Computed values

CaMg4Se5 (I4/m, No. 87) by r²SCAN => magnetization M 0.00 μB/atom
Pd2Pt3Hg2Bi4 (R-3m) by r²SCAN => magnetization M 0.00 μB/atom
La3Rh2O7 (Cmc21, No. 36) by r²SCAN (remark: the magnetic order is undecided) => magnetization M 0.08 μB/atom
Ca12SiC23 (Pm, No. 6) by r2SCANh => magnetization M 0.00 μB/atom
KMoS2 (P2/m, No. 10) by r²SCAN => magnetization M 0.00 μB/atom
LiAl7O2N6 (P2/m) by r²SCAN => magnetization M 0.00 μB/atom
Tl3BaCd2Cl3F6 (Cmcm, No. 63) by r2SCAN+rVV10 => magnetization M 0.00 μB/atom
As3Se2 (R-3m) by vdW-DF-cx => magnetization M 0.00 μB/atom